DFT results

r²SCAN on r²SCAN+rVV10 geometries gives one H2 molecule in amorphous TiSi2O6 (remark: not checked against measurements; a learned potential made the glass; in some cells counted from a lower form of the glass) a median of ETS − E_min for diffusion over 5 cells (TS: highest point of the easiest path through the glass, min: lowest-energy site) of 0.50 eV.